Calculated properties

trimolybdenum silicide [Pm-3n, no. 223], randomly placed Si atoms on Mo sites, 6.2 defects per 100 lattice sites, i.e. 8% of the Mo sublattice, static lattice, directionally averaged
functional: PBEsol + Kubo-Greenwood
remark: not checked against measurements
residual resistivity: 75.3 μΩ cm
residual resistivity per defect concentration: 12 μΩ cm per % of sites

dissociative electron attachment to gas-phase CH$_{2}$FI yielding CH$_{2}$I⁻ + F
functional: CCSD(T)//ωB97X-D3(BJ)
remark: not checked against measurements
thermochemical threshold energy at 0 K: 3.44 eV

HCOOH* → HCOO* + H* on Ru(10-11)
functional: harmonic transition-state theory on optB88-vdW//rev-vdW-DF2
remark: the same calculation in rev-vdW-DF2 missed its lab check on barriers
log10 of the forward rate constant in s⁻¹ (200 °C): 11.8
log10 of the forward rate constant in s⁻¹ (300 °C): 12.3
log10 of the forward rate constant in s⁻¹ (400 °C): 12.7
log10 of the backward rate constant in s⁻¹ (300 °C, per site at unit coverages): 1.3
log10 of the reaction probability per collision from the gas (300 °C): 0.0

cleavage of the La(SiH$_{3}$)$_{2}$–SiH$_{3}$ bond in gas-phase La(SiH$_{3}$)$_{3}$
functional: ωB97M-V//ωB97X-D3(BJ)
remark: not checked against measurements
bond dissociation energy at 0 K: 2.34 eV

a-La$_{2}$Si$_{2}$O$_{7}$, reaction Si-O + H2O → Si-OH + H-O of one molecule with one Si-O bond, scission of one typical 1.64 Å bond, first shell of attacked Si: 4 O, of departing O: 1 Si + 2 La, O-centered angles involving this bond 95° and 118°
functional: rev-vdW-DF2 on r2SCAN+rVV10 geometries
remark: the same calculation in r2SCAN+rVV10 missed its lab check on reaction energies; a learned potential made the glass; other bonds change too; the search is unsure in glasses with a metal
reaction energy (from the free gas and the empty glass, negative if favourable): 0.16 eV

decomposition SiCl$_{2}$* → SiCl* + Cl* over Si-terminated PtSi(011), indexed with b < a < c
functional: optB88-vdW//rev-vdW-DF2
remark: the same calculation in rev-vdW-DF2 missed its lab check
activation barrier from the adsorbed reactant: 0.42 eV
energy of the transition state relative to the gas-phase reactant: -1.69 eV

an adlayer of Al(CH3) on Al/Rh-terminated RhAl(110), 1.01 nm² cell
functional: RPBE//rev-vdW-DF2
remark: not checked against measurements
mean formation energy per adsorbate (1.0 per nm², against Al(s), CH4(g) and H2(g)): -0.64 eV
mean formation energy per adsorbate (2.0 per nm², against Al(s), CH4(g) and H2(g)): -0.63 eV
mean formation energy per adsorbate (4.0 per nm², against Al(s), CH4(g) and H2(g)): -0.59 eV
mean formation energy per adsorbate (5.9 per nm², against Al(s), CH4(g) and H2(g)): -0.48 eV
mean formation energy per adsorbate (6.9 per nm², against Al(s), CH4(g) and H2(g)): -0.30 eV
mean formation energy per adsorbate (7.9 per nm², against Al(s), CH4(g) and H2(g)): -0.16 eV

gaseous MnCl2⁻, quintet, anion of: manganese dichloride
functional: ωB97X-D3(BJ)
Hirshfeld charge on the Mn atom: -0.12 e
Hirshfeld charge on each Cl atom: -0.44 e
Hirshfeld spin population on the Mn atom: 3.89
Hirshfeld spin population on each Cl atom: 0.05

non-crystalline In–Ga–Zn oxide with [In]:[Ga]:[Zn] = 2:1:1, In atom (bonded to 5 O; to 6 O without the defect; 2.78 Å from the defect) at interstitial H (charge -1; as H on metal; nearest metals In at 1.8 Å, Zn at 2.0 Å, In at 2.8 Å, In at 2.9 Å and Ga at 2.9 Å)
functional: LAK on r2SCAN geometries
remark: such values missed their lab check, which had only other elements; a learned potential made the glass; usually not the lowest form at this charge
quadrupole coupling C_Q of ¹¹⁵In: 179 MHz

gas-phase dissociative electron attachment e⁻ + MoCl4(OtBu) → MoCl3(OtBu)⁻ + Cl
functional: B2GP-PLYP-D3(BJ)//ωB97X-D3(BJ)
remark: not checked against measurements
thermochemical threshold energy at 0 K: 0.48 eV

bare Cu(111) surface, ordered monolayer of the carboxylic acid C3H6O2 (R-COOH → RCOO* + ½ H2, R = ethyl), 4.55 molecules per square nanometre, with 1 in the computational cell
functional: optB88-vdW on rev-vdW-DF2 geometries
remark: not checked against measurements
reaction energy per molecule (from the uncoated surface and the gas, negative if favourable): -0.93 eV

HfO2 [Pca21], interstitial Pd, in the growth that favours it most, with chemical potentials relative to the elements of 0 eV for Pd
functional: r2SCAN with HSE06 band edges
remark: a lower state may be missing; not checked against measurements
formation energy with Fermi level at valence band top (charge +3): -0.82 eV
formation energy with Fermi level at valence band top (charge +2): 0.30 eV
formation energy with Fermi level at valence band top (charge +1): 2.77 eV
formation energy with Fermi level at valence band top (charge 0): 5.56 eV
formation energy with Fermi level at valence band top (charge -1): 10.42 eV
formation energy with Fermi level at valence band top (charge -2): 14.87 eV

gas-phase dissociative electron attachment e⁻ + MgH(OiPr) → Mg(OiPr)⁻ + H
functional: B2GP-PLYP-D3(BJ)//ωB97X-D3(BJ)
remark: not checked against measurements
thermochemical threshold energy at 0 K: 1.70 eV

gas-phase ion-pair formation e⁻ + ZnEt2(OMe2) → ZnEt(OMe2)⁺ + C2H5⁻ + e⁻
functional: PBE0-D3(BJ)//ωB97X-D3(BJ)
remark: not checked against measurements
thermochemical threshold energy at 0 K: 8.30 eV

polar orthorhombic (Pca21) HfO2 with Er on 6.25% of the cation sites and compensating vacancies on 1.56% of the O sites, (111) film at 0% biaxial strain, one quasi-random Hf30Er2O63 cell, single domain, axis 1 the long one and 3 along the polarization as counted from fluorite
functional: r²SCAN
remark: not checked against measurements
piezoelectric constant e33: -1.14 C/m²
piezoelectric constant e31: -1.57 C/m²
piezoelectric constant e32: -1.35 C/m²
piezoelectric constant e15: -0.24 C/m²
piezoelectric constant e24: 0.60 C/m²

Si(111):H with one H per top Si, etch step (*Si)GeHF2 → *SiH + GeF2(g) (GeF2 leaving), 1.15 nm² surface cell
functional: r2SCAN+rVV10
Si-H distance at the transition state (a bond that the reaction forms): 1.93 Å
Ge-H distance at the transition state (a bond that the reaction breaks): 1.74 Å
Ge-Si distance at the transition state (a bond that the reaction breaks): 2.41 Å
lower bound on the transition state's imaginary frequency: 345 cm-1

the gas-phase reaction Al(dmp)3 → Al(dmp)2 + dmp, dmp: 3-dimethylaminopropyl
functional: PBE0-D3(BJ)
remark: not checked against measurements
bond dissociation enthalpy at 298 K: 315.7 kJ/mol
reaction entropy at 298 K and 1 bar: 228 J/(mol K)

vacuum-separated Hf$_{0.5}$Zr$_{0.5}$O$_{2}$ (010) slab containing 4 cation planes and constructed from the non-centrosymmetric orthorhombic structure (space group Pca2_1), polar axis c, Hf and Zr in alternate planes, in-plane lattice relaxed, with areas as cut, bare
functional: one-shot HSE06 on r2SCAN+rVV10 orbitals and geometries
remark: not checked against measurements
surface energy (mean of both faces): 1.78 J/m2
energy relative to the bulk monoclinic (P21/c) phase: 804.0 meV per cation
energy of the crystal that it was cut from relative to the bulk monoclinic (P21/c) phase: 66.1 meV per cation

Be/Ti co-substituted wurtzite GaN with cation-site fractions of 4.17% Be and 4.17% Ti, relaxed lattice parameters and positions (zero stress), one Ga$_{44}$Be$_{2}$Ti$_{2}$N$_{48}$ SQS, no configurational averaging
functional: r2SCAN+rVV10
remark: not checked against measurements
lattice constant a: 3.168 Å
lattice constant c: 5.150 Å

amorphous In-Zn oxide (In:Zn = 1:1), In atom (bonded to 6 O; 3.81 Å from the defect) at interstitial H (charge -1; as H on metal; nearest metals Zn at 1.7 Å, Zn at 1.8 Å, In at 2.8 Å, Zn at 2.9 Å and Zn at 3.1 Å)
functional: HSE06 on r2SCAN geometries
remark: such values missed their lab check, which had only other elements; a learned potential made the glass; usually not the lowest form at this charge
quadrupole coupling C_Q of ¹¹⁵In: 106 MHz

tin-doped SiGe (F-43m) with a dopant concentration of 3.7×10²⁰ atoms/cm³ (1.56% of the germanium replaced), periodically doped ordered alloy, neutral impurities, r2SCAN cell parameters from before doping, excluding SOC
functional: TASK on r2SCAN geometries
remark: not checked against measurements
shift of the valence band edge on doping (aligned at the host's cores): 0.015 eV
spectral weight kept by the valence band edge: 99 %
share of the valence band edge on Sn: 1.7 %
shift of the conduction band edge on doping (aligned at the host's cores): 0.000 eV
spectral weight kept by the conduction band edge: 99 %
share of the conduction band edge on Sn: 0.8 %

silicon-rich a-SiN:H ([H] = 13 at.%, cell composition Si$_{52}$N$_{56}$H$_{16}$), reaction Si-N + H2 → Si-H + H-N of one molecule with one Si-N bond, in the pre-reaction complex at one representative 1.75 Å Si–N bond, attacked Si coordinated by 4 N, leaving N by 3 Si at 125° and 127° to that bond
functional: r2SCAN+rVV10
remark: the glass is a bond-switching model
distance from the attacked Si to the leaving N: 1.75 Å
distance from the attacked Si to the molecule's attacking H: 4.15 Å
distance from the molecule's attacking H to the transferred H: 0.75 Å
distance from the leaving N to the transferred H: 3.26 Å

a-In-Ga-O (cation ratio In:Ga = 1:1), H atom (of a hydroxyl; nearest O at 0.985 and 1.70 Å; its O has Ga at 1.91 Å (which has 5 O), Ga at 2.03 Å (5 O), In at 2.63 Å (7 O)) at interstitial H (charge -1; as a hydroxyl; nearest metals Ga at 2.5 Å, Ga at 2.5 Å, Ga at 2.5 Å, In at 2.5 Å and Ga at 3.1 Å)
functional: r²SCAN
remark: such values missed their lab check, which had only other elements; a learned potential made the glass; metals trap two of the electrons, and in HSE06 such forms are almost never as stable as charge +1; includes a lasting rearrangement of the glass
quadrupole coupling C_Q of ²H: 0.226 MHz
field-gradient asymmetry η: 0.07

O-vacancy defect near the Hf$_{0.5}$Zr$_{0.5}$O$_{2}$(100) (orthorhombic)/SiO$_{2}$ (amorphous) interface, 5.0 Å into the amorphous SiO2 from interface 1, total charge 0, reaction: Si-Si + H2 → Si-H + H-Si
functional: RPBE
remark: one path at one site in one model; may include a change elsewhere in the stack; not checked against measurements
forward barrier: 2.11 eV
reverse barrier: 2.78 eV
reaction energy (final less initial state): -0.67 eV

the gas-phase dissociative electron attachment e⁻ + Si(SiH3)Cl → Si(SiH3)⁻ + Cl
functional: CCSD(T)//ωB97X-D3(BJ)
remark: not checked against measurements
thermochemical threshold energy at 0 K: 2.51 eV

CH$_{3}$C(C)CH$_{3}$ on Ni(111)
functional: RPBE//rev-vdW-DF2
remark: the same calculation in rev-vdW-DF2 missed its lab check
formation energy (against CH4(g) and H2(g)): 4.18 eV

a single W adatom on monolayer 1T-HfS2
functional: r2SCAN+rVV10
remark: this method missed its lab check on metal adatoms
adsorption energy from the free atom (negative if bound): -4.336 eV

H$_{2}$O adsorption on fluorinated rutile-phase GeO$_{2}$(110) (5.6 F_t and 5.6 F_br per nm²), molecularly adsorbed at 0.93 per nm²
functional: rev-vdW-DF2//r2SCAN+rVV10
remark: not checked against measurements; depends on the slab's thickness
adsorption energy (negative if bound): -0.28 eV

4H-carborundum, Mo-on-Si substitution, 4H structure, k site of the Si sublattice, charge state 0, 2S = 2
functional: HSE
remark: from a small supercell, whose images affect the defect strongly
distance from Mo to C (the 3 nearest C): 2.01 Å
stretching force constant between Mo and C (the 3 nearest C): 13.3 eV/Å²
distance from Mo to C (the 4th nearest C): 2.06 Å
stretching force constant between Mo and C (the 4th nearest C): 10.4 eV/Å²

the gas-phase dissociative ionization e⁻ + VCl3(OEt) → VCl3 + OEt⁺ (rearranged) + 2 e⁻
functional: PBE0-D3(BJ)//ωB97X-D3(BJ)
remark: not checked against measurements
thermochemical threshold energy at 0 K: 9.54 eV

Lu3SnC [Pm-3m], r2SCAN structure
functional: r2SCAN + Boltzmann transport with a constant mean free path
remark: not checked against measurements
transverse orbital magnetoresistance Δρ/ρ (averaged over three axes, with field times mean free path at 100 T nm): 0.42 %
transverse orbital magnetoresistance Δρ/ρ (averaged over three axes, with field times mean free path at 1000 T nm): 16 %
longitudinal orbital magnetoresistance Δρ/ρ (averaged over three axes, with field times mean free path at 100 T nm): 0.062 %
longitudinal orbital magnetoresistance Δρ/ρ (averaged over three axes, with field times mean free path at 1000 T nm): 2.1 %

gaseous Al(CH3CH(CH2)CH3)2(acac), acac: acetylacetonate
functional: PBE0-D3(BJ)
dipole moment: 4.41 D
HOMO energy: -6.31 eV
computed HOMO-LUMO gap: 4.36 eV
zero-point energy: 935.6 kJ/mol
standard entropy at 298 K: 612 J/(mol K)